Crystal; Space group; Theory; Density [g/cm³]; Energy above competing phases [meV/atom]; Cohesive energy [eV/atom]; States at Fermi level [per eV per atom]
ThMg2Sn2; #164; r2SCAN+rVV10; 6.09; 24; 3.81; 0.05